We ran MACE-MPA-0+D3(BJ) (machine-learned potential) on Rb₄IrO₄ (space group C2/m) and found that its bulk modulus is 32 GPa.